DFT results

Within PBE0-D3(BJ), gaseous Hf(OMe)4(NMe3) is found to have a closest Hf-O separation between the central atom and its ligands of 1.921 Å, a maximum Hf-O distance between the central atom and its ligands of 1.962 Å, a Hf-N bond length (central atom to ligand) of 2.464 Å, a central Hf atomic charge from intrinsic atomic orbitals of 1.57 e and a net atomic charge of the central hafnium atom by Bader partitioning of 2.69 e.